Within r²SCAN, MgSnP2 in I-42d is found to have an in-plane electron effective mass m*ab of 0.19 m_0 and an electron mass parallel to the c-axis of 0.19 m_0. TlPbScCl6 in P-31c was studied in r2SCAN+rVV10 shifted to the HSE06 gap, where its static index of refraction (electronic only) equals 1.89, its high-frequency dielectric constant ε∞ equals 3.58, its optical constant n at 589 nm equals 1.95, its long-wavelength Δn equals 0.063, its birefringence value (Δn) at λ = 589 nm equals 0.073 and its V-number equals 23.